Ti5TaN6 (C2/m) by r²SCAN => resistivity–mean free path product along the worst axis 6.60 ×10⁻¹⁶ Ω m²
trigonal NaInHfF6 (P-31c, #163) by r²SCAN => E_f -3.32 eV atom⁻¹
monoclinic (H3O)Ag(HSO4)2 (P21/c, #14) by r2SCAN+rVV10 => electron DOS mass mde 0.56 m_0, conduction band effective density of states Nc at 300 K 1e+19 cm⁻³, E_CB2 − E_CB1 0.65 eV, effective mass of a hole (m*h) 18 m_0, valence-band density-of-states effective mass 16 m_0, effective valence band density of states (300 K) 1.6e+21 cm⁻³
tetragonal SrPd2Ga2 (P4/nmm, #129) by r²SCAN => principal EFG component Vzz at the Sr site 0.61 ×10²¹ V/m², EFG asymmetry parameter η at the Sr site 0.00, Sr quadrupolar coupling constant CQ (absolute value) 4.46 MHz, highest nuclear quadrupole resonance frequency of strontium 0.744 MHz
Mg5Zn2In (I4/mcm) by r²SCAN => closest Zn–Zn contact distance 2.53 angstrom, shortest Mg–Zn bond length 2.80 angstrom, shortest Mg–In bond length 2.99 angstrom
orthorhombic CsAl3P6O20 (Aea2, #41) by r2SCAN shifted to the HSE06 gap => direct absorption onset at α = 1 μm⁻¹ 8.62 eV, theoretical optical absorption onset relative to Eg 1.14 eV, direct absorption onset at α = 10 μm⁻¹ 9.56 eV, absorption coefficient at 589 nm from direct transitions 0.00 per μm, theoretical maximum power conversion efficiency of a 0.5 μm thick solar cell from direct absorption 0.0 %
trigonal CuTaNbS4 (P3m1, #156) by r2SCAN+rVV10 => copper 3d occupation number per atom 9.7, DOS-weighted average of E − EF over occupied Cu 3d states -2.78 eV, tantalum 5d occupation number per atom 3.9, niobium 4d occupation number per atom 4.2, DOS-weighted average of E − EF over occupied Nb 4d states -3.08 eV, sulfur 3p occupation number per atom 4.5
monoclinic ScZn5 (C2/m, #12) by r²SCAN => average volume of scandium atoms by Bader partitioning 11.4 Å^3, average volume of zinc atoms by Bader partitioning 16.6 Å^3
tetragonal Y2Rh3PtGe4 (P-4m2, #115) by r²SCAN => bare conduction-electron plasma energy Ep 4.03 eV, minimum unscreened plasma energy over polarizations 2.38 eV, lowest plasmon energy 17.53 eV, plasmonic figure of merit −ε′/ε″ at 633 nm 0.32, solar absorptance of an opaque sample 42 %, light transmittance τv of a 10 nm layer 37 %
cubic ErPdCu4 (F-43m, #216) by r²SCAN => imaginary part of the interband dielectric function at 3 eV 11, imaginary part of the interband dielectric function at 5 eV 9.2
Fe6SiB2 (Immm) by r²SCAN => E_f -0.18 eV atom⁻¹
monoclinic Sr4IrBi (C2/c, #15) by r²SCAN => net spin moment 0.04 μB/atom
orthorhombic KBi3O4I2 (Amm2, #38) by r²SCAN => average electron effective mass 0.57 m_0
orthorhombic MgIrPtB (Amm2, #38) by r²SCAN => resistivity–mean free path product along the worst axis 25.8 ×10⁻¹⁶ Ω m²
orthorhombic Hf2N2Te (Immm, #71) by r²SCAN => 11 component of the elastic stiffness tensor in Voigt notation 240 GPa, 12 component of the elastic stiffness tensor in Voigt notation 90.2 GPa, 13 component of the elastic stiffness tensor in Voigt notation 69.8 GPa, 22 component of the elastic stiffness tensor in Voigt notation 243 GPa, 23 component of the elastic stiffness tensor in Voigt notation 69.7 GPa, 33 component of the elastic stiffness tensor in Voigt notation 184 GPa
Ni3V2O8 (Cmce) by r2SCAN+U => mh* (∥ a) 2.5 m_0, c-axis hole effective mass 4.2 m_0, mh* (∥ b) 13 m_0